DFT results

Crystal; Space group; Case; Theory; d_min(F–N), q = +1 [Å]; d_min(F–Ga), q = 0 [Å]; d_min(F–Ga), q = -1 [Å]
wurtzite GaN; P63mc; interstitial F; r²SCAN; 1.51; 1.89; 1.99